crystal & case & theory & remark & result \\
\hline
hydroxylated wurtzite ZnO(10-10) bearing terminal OH, bridging OH and H2O at 3.0, 3.0 and 3.0 per nm² respectively & Sn atom (in C6H18N3Sn; bonded to 3 N, and to 2 O of the surface) of the adsorbed product of the step O-H* + Sn(NMe2)4 → O-Sn(NMe2)3* + HNMe2, surface coverage 0.75 nm⁻² & r²SCAN ΔSCF on r²SCAN+rVV10 geometries & its lab check passed, but had no case like this; its calibration, in a metal, may not carry over; the product may have lower forms & Sn 3d5/2 binding energy (referenced to the vacuum level of the adsorbate-free surface, calibrated to one measured line) 491.02 eV \\
(101) face of alpha-cristobalite SiO2 carrying 4.9 hydroxyls per square nanometre as single silanols & C atom (in C3H11AlNO3; bonded to 3 H and N; one of 3 alike) of the adsorbed product of the step O-AlH2(NMe3)* + O3 → O-AlH(NMe3)(OOOH)* (earlier: AlH3(NMe3) binds at O-H and loses H as H2), surface coverage 0.61 nm⁻² & r²SCAN on r²SCAN+rVV10 geometries & the product may have lower forms & Bader atomic charge q(C) in the electronic ground state 0.23 e; net Bader charge of the core-ionized carbon atom, core-hole charge included -0.80 e; number of electrons gained by the adsorbate on core-hole formation from Bader analysis, which overestimates the charge transfer 0.05; spread of the C 1s initial-state shifts across like atoms (highest minus lowest) 0.30 eV \\